DFT results

| Crystal | System | Method | Remark | Result |
|---|---|---|---|---|
| AlN | aluminum-site silicon neighboring the nitrogen self-interstitial, defect charge -1, electron spin 1/2, point symmetry ~C1 | r²SCAN on HSE06 geometries | this charge is never the stable one | net spin on all the Al atoms 0.29 electrons; net spin on all the N atoms 0.40 electrons; net spin on all the Si atoms 0.32 electrons |
| sapphire (Al2O3) | oxygen-site carbon neighboring aluminum-site magnesium, charge state -1, total spin 1, approximate point group C1 | r²SCAN on HSE06 geometries | - | net spin on all the Al atoms 0.12 electrons; net spin on all the C atoms 1.48 electrons; net spin on all the Mg atoms 0.05 electrons; net spin on all the O atoms 0.35 electrons |